First-principles data

## a-SiO₂ (4.1 OH/nm²), (cyclopentadienyl)tris(dimethylamido)hafnium adsorbed on a full inhibitor layer of butylphosphonic acid (bound by BuPO3H2 + OH* → PC4H10O3* + H2O; 3.4 per nm²), 1.45 nm² slab cell, gas phase at 10 Pa
transition-state theory on HSE06-D3(BJ)//r2SCAN+rVV10 results
remark: not checked against measurements; one patch of a glass that a learned potential made; the slab has a lower form; with estimated vibrations
log10(θ) at adsorption-desorption equilibrium for the intact molecule, 250 °C, reactions ignored: -8.9

## clean (110) facet of W, Mo(CO)6 adsorbed on a full inhibitor layer of methanesulfonic acid (bound by MeSO3H → CH3SO3* + ½ H2; 6.1 per nm²), 1.48 nm² slab cell, gas phase at 10 Pa
transition-state theory on r2SCAN+rVV10 results
remark: not checked against measurements; with estimated vibrations
log10(θ) at adsorption-desorption equilibrium for the intact molecule, 250 °C, reactions ignored: -9.8

## β-Si3N4(0001) with 6.0 OH and 6.0 NH per nm², carrying the product of O-H* + MoO2(acac)2 → O-MoO2(acac)* + Hacac, H2 adsorbed, 1.50 nm² slab cell, gas phase at 10 Pa
transition-state theory on r2SCAN+rVV10 results
remark: not checked against measurements; the slab has a lower form
log10(θ) at adsorption-desorption equilibrium for the intact molecule, 250 °C, reactions ignored: -7.4

## clean (0001) facet of Ru, MoOF4 adsorbed, 1.01 nm² slab cell, gas phase at 10 Pa
transition-state theory on rev-vdW-DF2//r2SCAN+rVV10 results
remark: this method missed its lab check on desorption; the adsorbed molecule has a nearly broken bond
log10(θ) at adsorption-desorption equilibrium for the intact molecule, 250 °C, reactions ignored: 0.0